Calculated properties

r2SCAN+rVV10 gives AcKS2 [I41/amd] a shear modulus of 25 GPa and a Young's modulus of 63 GPa.
a learned potential, Reuss's bound at 300 K, on a structure that the potential relaxed and DFT didn't gives Al7Ca6O16 [I-43d] a Reuss bulk modulus at 300 K by a learned potential of 103.9 GPa.
r²SCAN gives In3AsP2 [Imm2] a volume of 27 Å³/atom.
r²SCAN predicts that a (111)-oriented surface of MnCaB4 [Cmmm] has a surface energy of 2.1 J/m2.